compound	case	method	remark	core-level Zn 2p binding-energy shift (relative to its element's mean in the defect-free film) [eV]
amorphous InGaZnO4 of low density (5.24 g/cm³)	Zn atom (with a share of the trapped electrons; neighbours O at 1.91 and 1.97 Å; nearest metal In at 2.63 Å; 1.79 Å from the defect) at an O vacancy (charge 0; the missing O was bonded to 1 In and 3 Zn; nearest metals Zn at 1.8 Å, In at 1.9 Å, Zn at 2.3 Å and Zn at 2.7 Å)	HSE06 ΔSCF on r2SCAN geometries	not checked against measurements; a learned potential made the glass	0.41